Calculated properties

Crystal & Space group & Case & Functional & Remark & Result \\
\hline
shorted MIM capacitor with a wurtzite Al0.67Sc0.33N(0001) dielectric and Pt(111) electrodes & - & 8 cation planes thick, ordered alloy with zigzag chains of the rarer cation, fcc Pt strained to fit the film, single domain, with 1/3 O added for each outermost cation at its top interface, polarized away from the top interface, planes counted from the interface that the polarization points away from & r2SCAN+rVV10 & not checked against measurements; an interface reacted & Bader charge averaged over the cations in cation plane 7 2.23 e; Bader charge averaged over the cations in cation plane 8 2.18 e \\
Ru & P63/mmc & solute Co on the (0001) surface, unreconstructed, with the A step (close-packed, with a square microfacet), on the vicinal (01-19) surface with terraces 10.5 Å wide on average, between A and B steps in turn, one Co per 8.1 Å of step, with Co in place of a top-layer Ru atom at the step's foot & LDA on rescaled PBEsol geometries & - & atomic magnetic moment of cobalt 0.0 μ_B \\
gaseous Si(NMe2)2(OH) & - & name: bis(dimethylamido)(hydroxo)silicon & G0W0@ωB97X-D3(BJ)//ωB97X-D3(BJ) & not checked against measurements & ionization energy of occupied level 7, counted from the highest, degenerate levels grouped 12.9 eV; ionization energy of occupied level 8, counted from the highest, degenerate levels grouped 13.1 eV; ionization energy of occupied level 9, counted from the highest, degenerate levels grouped 13.8 eV; ionization energy of occupied level 10, counted from the highest, degenerate levels grouped 13.8 eV; ionization energy of occupied level 11, counted from the highest, degenerate levels grouped 14.1 eV; ionization energy of occupied level 12, counted from the highest, degenerate levels grouped 15.1 eV \\
gaseous InCl2(hfac) & - & name: dichloro(hexafluoroacetylacetonato)indium & ωB97X-D3(BJ) & - & indium–chlorine distance (centre to ligand) 2.286 Å; indium–oxygen distance (centre to ligand) 2.119 Å; angle subtended at In by two Cl atoms 128 deg; smallest Cl–In–O bond angle 108 deg; maximum Cl-In-O angle 109 deg; angle subtended at In by two O atoms 86 deg \\
indium zinc oxide (amorphous, 1 In per 3 Zn) & - & O atom (of a hydroxyl; neighbours In at 2.10 Å (which has 6 O), In at 2.20 Å (5 O), In at 2.32 Å (6 O); H at 0.973 Å; 0.97 Å from the defect) at interstitial H (charge +1; as a hydroxyl; nearest metals Zn at 2.3 Å, In at 2.5 Å, In at 2.5 Å, In at 2.7 Å and In at 2.8 Å), 1 eV line broadening, absolute energy scale set by the measured peak of ZnO & r2SCAN with a full core hole & not checked against measurements; a learned potential made the glass & oxygen K-edge photoabsorption cross section at peak 1 of 2 1.22 Mb; O K-edge XAS intensity at the top of peak 2 of 2 (as a cross section) 1.18 Mb \\
interstitial H in amorphous In-W oxide (In:W = 5:1) & - & 165-atom sample no. 4, Fermi level at the conduction band minimum, against ½H2 & HISS & a learned potential made the glass; the activation energy is too high, to judge by measurements on In-Ga-Zn oxides & ΔEf(min) + ΔEm(long-range) for charge state +1 0.75 eV \\
InP & F-43m & In-site Ni at a perfect 60° dislocation with In core, Burgers vector 1/2⟨110⟩, line along ⟨110⟩, glide plane (111), core structure: glide set, with a 5/7 ring and a single period, one defect per 16.7 Å of line & DFT (r2SCAN) & this method missed its lab check in Si & dislocation binding energy for a Fermi level 0.22 eV above the valence band maximum, positive if attractive 0.85 eV; dislocation binding energy for a Fermi level 0.89 eV above the valence band maximum, positive if attractive 0.60 eV \\
monoclinic ZrO2 & - & H in an interstitial position neighboring Al at the Zr position (H_i–Al_Zr), charge -1, spin 1/2, about C1 symmetry, nucleus: Zr with 7 O at 2.08 to 2.41 Å, with the most spin & r2SCAN on HSE06 geometries & not checked against measurements; this charge is never the stable one & ⁹¹Zr quadrupole coupling constant CQ -32.9 MHz \\
adsorbate-free Al(111) & - & Mo atom (bonded to 5 Cl, and to Al of the surface) of intact adsorbed MoCl5, adsorbate coverage of 0.91 per nm² & RPBE ΔSCF on r2SCAN+rVV10 geometries & its lab check passed, but had no case like this; may be in another magnetic state; its calibration, in a metal, may not carry over; less sure for a transition metal in a compound & Mo 3d5/2 core-level binding energy (CLBE, Fermi-level reference, aligned to one measured peak) 227.65 eV \\
MgZnO2 & Pmc21 & La on Zn's site, an ordered alloy & HSE06 + a hydrogenic model with r2SCAN's band mass & less sure for a partly filled d or f shell; the host's gap may be too narrow; this method missed its lab check & (0/+) CTL above the VBM 3.78 eV; (0/+) CTL below the CBM 0.08 eV \\
bare TiN(100) & - & ordered monolayer of the carboxylic acid C13H23F3O2 (R-COOH → RCOO* + ½ H2, R = 12,12,12-trifluorododecyl), 3.74 molecules per nm², 1 per cell & BEEF-vdW on rev-vdW-DF2 geometries & this kind of calculation missed its lab check; such changes were mostly too negative & work function difference (coated minus uncoated) 1.11 eV \\
Ge(100)-(2×1), with one Cl on each dimer atom & - & recoil ejection of GeCl from the surface, kick 50° from the outward normal at a random open azimuth to the group GeCl as a whole, which has 3 Ge-Ge bonds to the surface and whose Ge lies 2.03 Å below the highest atom, 1.28 nm² cell at 0 K, one trajectory after a recoil of 10.4 eV & r2SCAN molecular dynamics & - & change in potential energy ΔU at t = 19.91 fs 1.70 eV; change in potential energy ΔU at t = 40.08 fs 3.50 eV; change in potential energy ΔU at t = 61.48 fs 3.88 eV; change in potential energy ΔU at t = 84.84 fs 3.78 eV; change in potential energy ΔU at t = 106.15 fs 3.73 eV; change in potential energy ΔU at t = 126.77 fs 3.86 eV \\
indium zinc oxide (amorphous, 1 In per 1 Zn) & - & O atom (neighbours Zn at 1.93 Å (which has 4 O), Zn at 1.97 Å (3 O), In at 2.21 Å (5 O), In at 2.49 Å (5 O); 2.77 Å from the defect) at an O vacancy with one H 2.2 Å away (charge -1; as H on metal; the missing O was bonded to 2 In and 1 Zn; the metals nearest to the vacant site are In at 1.6 Å, In at 1.8 Å, Zn at 2.3 Å, In at 3.2 Å and In at 3.3 Å) & DFT (r2SCAN) & such values missed their lab check; a learned potential made the glass; the structure isn't a minimum in HSE06; it may ionize in a larger cell; metals trap two of the electrons, and in HSE06 such forms are almost never as stable as charge +1 & ¹⁷O quadrupolar coupling constant C_Q 2.73 MHz; asymmetry parameter η of the electric field gradient tensor 0.23 \\
RuSi & Pm-3m & Sc at the Ru position (ScRu) & PBEsol on r2SCAN geometries & not checked against measurements; may not be converged with the cell's size & defect formation energy of dissolved Sc, chemical potentials fixed by bulk Sc and bulk Ru 1.87 eV \\
amorphous SiO2 with 4.1 F per nm² & - & ligand transfer F* + SiCl(CH3)3 → Cl* + SiF(CH3)3, which hands Cl to a top Si atom (originally bonded to 3 O and 1 F), 1.45 nm² cell & transition-state theory on HSE06-D3(BJ)//r2SCAN+rVV10 & r2SCAN+rVV10 missed its lab check on barriers; one patch of a glass that a learned potential made; the surface is metastable, as it has a lower form & log10 of the rate per vacant site in s⁻¹ for barrier crossing from the gas phase, 1 Torr and 150 °C -16.7; log10 of the rate per vacant site in s⁻¹ for barrier crossing from the gas phase, 1 Torr and 250 °C -13.5; log10 of the rate per vacant site in s⁻¹ for barrier crossing from the gas phase, 1 Torr and 350 °C -11.3; log10 k_ads→TS (s⁻¹) at 150 °C, adsorbed state as reactant -10.4; log10 k_ads→TS (s⁻¹) at 250 °C, adsorbed state as reactant -6.3; log10 k_ads→TS (s⁻¹) at 350 °C, adsorbed state as reactant -3.4 \\
Al_Sn in free-standing puckered monolayer SnSe & - & - & r2SCAN+rVV10 & such values missed their lab check & (0/+) CTL above the VBM 0.84 eV; (0/+) CTL below the CBM 0.54 eV; defect level ε(+1/0) with respect to the vacuum level -3.81 eV \\
H-passivated Si(001)-2×1 & - & band of the scissor of BH2 bonded to two Ge (one mode per cell) at the reacting site after the step BH3(g) + H* → BH2* + H2(g) (at a surface Ge atom next to Ge), 2.4 nm² supercell & rev-vdW-DF2 & not checked against measurements; the product may have lower forms & IIR per cell (E ⊥ surface) 10 km/mol \\
bare Pt(111) & - & ordered monolayer of the carboxylic acid C11H5F17O2 (R-COOH → RCOO* + ½ H2, R = 1H,1H,2H,2H-perfluorodecyl), 2.5 molecules per nm², 1 per cell & BEEF-vdW on rev-vdW-DF2 geometries & this kind of calculation missed its lab check; such changes were mostly too negative & work function difference (coated minus uncoated) 0.15 eV \\
baddeleyite-type HfO2 & - & Sn at the Hf position neighboring In at the Hf position (SnHf–InHf), charge 0, spin 1/2, about C1 symmetry, nucleus: O with 3 Hf at 2.04 to 2.19 Å, 2.68 Å from the atom with the most spin & r2SCAN on HSE06 geometries & a lower, rearranged state exists; the sign means little, as η is near 1 & ¹⁷O nuclear quadrupole coupling e²Qq/h -1.70 MHz \\
dmap* + H2O2* → Hdmap* + OOH* on Cu(111) & - & Hdmap: 1-dimethylamino-2-propanol, dmap: 1-dimethylamino-2-propoxide & RPBE//rev-vdW-DF2 & not checked against measurements & reaction energy with each species adsorbed separately 0.12 eV \\
zinc-blende GaAs & F-43m & Au on Ga's site, charge -2 & DFT (r2SCAN) & such values missed their lab check, which had only other elements; one k-point can split like atoms by about 0.3 eV & Ga 2p binding-energy shift from the defect-free crystal in the initial-state approximation (average of 11 atoms 4.0 Å from the defect center) -0.59 eV \\
second intermediate of Si-O bond cleavage by H3PO4 and H3O⁺ in water, computed on the Si(OSiH3)(OH)F-OSiH3 cluster model of SiO2 & - & 3 further explicit waters, etchant at 1 mol/L, its parts already together, associative path; at this point: adduct & ωB97M-V/SMD//B3LYP-D4 & - & Wiberg bond order (WBO) of the silicon–oxygen bond to the leaving group 0.33; intrinsic atomic orbital partial charge on the central silicon atom 1.94 e; IAO charge on the leaving O -0.83 e \\
2H-AlN & - & Si at the Al position neighboring Hf at the Al position (SiAl–HfAl), charge -1, spin 1/2, about Cs symmetry, nucleus: Al with 4 N at 1.86 to 1.89 Å, 3.36 Å from the atom with the most spin, mean of 2 alike & r2SCAN on HSE06 geometries & the isotropic part lacks core polarization & ²⁷Al isotropic hyperfine coupling constant 26.4 MHz; axial part b of the aluminum-27 hyperfine interaction (A∥ = A_iso + 2b) 1.47 MHz \\
gas-phase ligand exchange Ti(N(CH3)2)2Cl2 + BH3 → TiH(N(CH3)2)2Cl + BH2Cl & - & - & PW6B95-D3(BJ)//ωB97X-D3(BJ) & not checked against measurements & enthalpy of reaction at 298 K 92.1 kJ/mol \\